Task: estimate the r²SCAN+rVV10 with HSE06 band edges result for an iodine substitutional on antimony in Al4Sb3As (P-43m) (alloy with ordered site occupancies) (remark: a charge may not be stable).
Answer: ZPL energy for hole capture by the +1 charge state 1.15 eV, E_rel (h⁺ capture at q = +1) 0.55 eV, avg. phonon energy (h⁺ capture at q = +1) 18 meV, lower limit on the Huang–Rhys factor for hole capture by a center of charge +1 29.6, classical barrier for nonradiative hole capture in charge state +1 0.17 eV and luminescence band width at 300 K for capture of a hole by the defect with charge +1 0.40 eV

Q: What does r²SCAN+rVV10 give for a free-standing ZrO2 slab (parent phase: polar orthorhombic Pca21, orientation: (111), cation layers: 5) ([001] polar axis, added O coverage of 4 per 46 Å² on each face, bound as peroxide) (remark: not checked against measurements)?
A: The vacuum level offset ΔE_vac (positive polar face minus negative polar face) is -1.09 eV and the shift in bulk-based ionization potential from the bare-slab value (averaged over both surfaces) is 0.60 eV.